Computed values

At the PET-OMAD-S (machine-learned potential) level, rhombohedral NaBiSTe (space group R3m) shows an elastic stiffness c44 of 21.96 GPa, a Poisson's ratio (Hill) of 0.238, an aggregate compressional wave velocity VP of 3.131 km/s, a transverse acoustic velocity vT in polycrystalline form of 1.837 km/s and a Debye temperature from elastic constants of 200.5 K. At the DFT-PBEsol level, monoclinic RhTeS₂ (space group C2/m) (+2.4% biaxial strain in the (001) plane) shows a frequency of the lowest Γ-point optical mode (negative values denote imaginary frequencies) of 58.65 cm^-1. At the DFT-PBEsol level, tetragonal ordered Sc₀.₅Al₀.₅N (space group P4mm) shows a calculated direct gap Eg,dir of 0.171 eV. At the DFT-HSE06 level, monoclinic Ba₂H₂Br₃Cl (space group Pm) shows a calculated band gap of 5.88 eV. According to DFT-HSE06, TlIO3 (space group R3m) (remark: doubtful: two programs disagree under PBEsol) has a mean nearest-neighbour (NN) spacing of 2.026 Å. According to DFT-HSE06, tetragonal Mg₂Mn₂SeTe₃ (space group P-4m2) (on the lattice of Mg2Zn2SeTe3) has a mean nearest-neighbour (NN) spacing of 2.662 Å and an average Mn-site bond length (4 nearest neighbors) of 2.636 Å. According to r²SCAN+rVV10, NiSnSeS2 (space group C2/m) (remark: without LO-TO splitting) has a highest optical phonon frequency at Γ of 389 cm^-1. According to DFT-HSE06, monoclinic Zr₂N₂O (space group C2/m) has a calculated direct gap Eg,dir of 3.042 eV. According to DFT-HSE06, CdHg3SSe3 (space group Pm) has a calculated band gap of 0.33 eV. According to DFT-PBEsol, monoclinic Ag₁₀InSn (space group C2/m) (+3% biaxial strain in the (001) plane) has a frequency of the lowest Γ-point optical mode (negative values denote imaginary frequencies) of 32.42 cm^-1. According to DFT-PBEsol, tetragonal Ta₂Ni₄Al₃Ga₃ (space group I4/mmm) has a density of states within about 0.4 eV of the Fermi energy of 0.431 states/eV per atom, a modulus of rigidity (Hill average) of 68.49 GPa, an E_Hill of 181.7 GPa, an elastic stiffness c11 of 261.6 GPa, an elastic stiffness c12 of 117.0 GPa and an elastic stiffness c13 of 157.5 GPa. At the optPBE-vdW level, tetragonal Zn₂AsBr (space group I-42d) shows an E_f of -0.54 eV per atom. At the WC level, trigonal Ru₂W₃CN₄ (space group P3m1) (on the lattice of Ti2W3CN4) shows a calculated band gap of 0.00 eV. At the DFT-HSE06 level, tetragonal Mg₂Sc₂Ni (space group I4/mmm) (+2% biaxial strain in the (001) plane, other dimensions held) shows a density of states within about 0.2 eV of the Fermi energy of 0.405 states/eV per atom. At the DFT-r2SCAN level, trigonal In₃P₂As (space group P3m1) shows a volume per atom of 26.6 Å³ per atom. At the N12 level, orthorhombic sulphur dioxide (SO₂) (space group Ima2) (remark: doubtful: it relaxed to a cell whose proportions differ from the given one's by over 8%) shows a calculated direct gap Eg,dir of 3.562 eV. At the DFT-r2SCAN level, rhombohedral GaAlPSb (space group R3m) shows an E_f of -0.38 eV per atom. According to SOGGA, tetragonal BaAgAl (space group P4/nmm) (on the lattice of BaAgSn) has a density of states within about 0.2 eV of the Fermi energy of 0.973 states/eV per atom. According to DFT-PBEsol, trigonal CaLaPd₂Sb₂ (space group P-3m1) has a calculated density of 7.339 g/cm³, a mean nearest-neighbour (NN) spacing of 2.835 Å, a cell length a of 4.528 Å, a c of 8.095 Å and an average Ca-site bond length (12 nearest neighbors) of 3.266 Å. At the MACE-MPA-0 (machine-learned potential) level, Ga3AlN3As (space group P3m1) shows a volume per atom of 13.7 Å³ per atom. At the DFT-HSE06 level, trigonal NiCu₃Ag₂ (space group P-3m1) (+1% uniaxial strain along [0001]) (remark: without LO-TO splitting) shows a highest optical phonon frequency at Γ of 247 cm^-1. At the DFT-HSE06 level, rhombohedral Na₂ScO₆Br (space group R-3) shows a volume per atom of 10.8 Å³ per atom. According to DFT-PBEsol, trigonal PtAg₂CuAl₄ (space group P3m1) has a volume per atom of 15.7 Å³ per atom. At the DFT-r2SCAN level, orthorhombic Cd₄ZnS₂Se₃ (space group Imm2) shows a cell length a of 4.186 Å, a b of 20.99 Å, a c of 5.932 Å, a calculated density of 5.199 g/cm³ and a mean nearest-neighbour (NN) spacing of 2.500 Å. According to SevenNet-0 (machine-learned potential), stannite-type copper zinc germanium sulfide has an E_f of -0.46 eV per atom. At the DFT-PBEsol level, cubic Ti₂NbZn (space group Fm-3m) shows a frequency of the lowest Γ-point optical mode (negative values denote imaginary frequencies) of 175.8 cm^-1, an e-ph coupling constant of 0.634 and a 300 K electron mean free path of 2.455 nm. At the HSEsol level, tetragonal MgVGe (space group P4/nmm) (at 4 GPa) shows a density of states within about 0.2 eV of the Fermi energy of 0.414 states/eV per atom. According to SevenNet-0+D3(BJ) (machine-learned potential), Ba4BiAs3O10 (space group P1) has an E_f of -2.14 eV per atom. At the PET-MAD-S 1.6 (machine-learned potential) level, rhombohedral ordered Hg₀.₂Cd₀.₈Se (space group R3m) shows a B0 of 48 GPa. At the HSE12s level, trigonal Ga₂AlAs₃ (space group P3m1) (at 1 GPa) shows a calculated band gap of 1.89 eV. According to DFT-PBEsol, trigonal Zr₂Pd₄ZnAl (space group P-3m1) has a resistivity ρ at 300 K of 25.2 μΩ-cm. According to M08-HX, rhombohedral CdGa₄P₄Se (space group R3m) has a calculated direct gap Eg,dir of 4.704 eV.